DFT results

Q: What does r²SCAN+rVV10 give for C12H8MoN2O4Zn in P2_1/m?
A: The conduction-band density-of-states effective mass is 6.6 m_e, the effective conduction band density of states (300 K) is 4.2e+20 per cm³, the CB1–CB2 separation is 0.03 eV, the hole eff. mass is 2.1 m_e, the density of states effective mass of holes is 2.3 m_e and the valence-band effective DOS at room temperature is 8.8e+19 per cm³.

Q: What does r²SCAN+rVV10 give for SO2 in Aea2?
A: The conduction-band density-of-states effective mass is 2.8 m_e, the effective conduction band density of states (300 K) is 1.2e+20 per cm³, the CB1–CB2 separation is 0.22 eV, the hole eff. mass is 2.0 m_e, the density of states effective mass of holes is 2.1 m_e and the valence-band effective DOS at room temperature is 7.7e+19 per cm³.

Task: estimate the r²SCAN+rVV10 result for CsPdCl3 in Ibam.
Answer: conduction-band density-of-states effective mass 5.0 m_e, effective conduction band density of states (300 K) 2.8e+20 per cm³, CB1–CB2 separation 0.00 eV, hole eff. mass 8.3 m_e, density of states effective mass of holes 6.3 m_e and valence-band effective DOS at room temperature 4e+20 per cm³

Q: What does r²SCAN+U give for LiYCoF6 in P42nm?
A: The conduction-band density-of-states effective mass is 34 m_e, the effective conduction band density of states (300 K) is 5e+21 per cm³, the energy of the next same-spin conduction band above the lowest conduction band is 0.00 eV, the exchange splitting between the conduction band minima of the two spin channels is 1.16 eV, the density of states effective mass of holes is 28 m_e and the valence-band effective DOS at room temperature is 3.7e+21 per cm³.

Q: What does r²SCAN give for HoTmO2(CN2) in P3m1?
A: The conduction-band density-of-states effective mass is 0.72 m_e, the effective conduction band density of states (300 K) is 1.5e+19 per cm³, the CB1–CB2 separation is 1.21 eV, the hole eff. mass is 2.9 m_e, the density of states effective mass of holes is 8.0 m_e and the valence-band effective DOS at room temperature is 5.7e+20 per cm³.

Task: estimate the r²SCAN result for Y2Ge2O7 in P43212.
Answer: conduction-band density-of-states effective mass 0.48 m_e, effective conduction band density of states (300 K) 8.3e+18 per cm³, CB1–CB2 separation 1.03 eV, hole eff. mass 13 m_e, density of states effective mass of holes 13 m_e and valence-band effective DOS at room temperature 1.1e+21 per cm³

Q: What does r²SCAN+rVV10 give for RbAsS3 in P2_1?
A: The conduction-band density-of-states effective mass is 1.3 m_e, the effective conduction band density of states (300 K) is 3.6e+19 per cm³, the CB1–CB2 separation is 0.22 eV, the hole eff. mass is 1.7 m_e, the density of states effective mass of holes is 3.2 m_e and the valence-band effective DOS at room temperature is 1.4e+20 per cm³.

Q: What does r²SCAN give for KLiAgF6 in C2?
A: The conduction-band density-of-states effective mass is 13 m_e, the effective conduction band density of states (300 K) is 1.2e+21 per cm³, the exchange splitting between the conduction band minima of the two spin channels is 0.29 eV, the hole eff. mass is 21 m_e, the density of states effective mass of holes is 11 m_e and the valence-band effective DOS at room temperature is 9.6e+20 per cm³.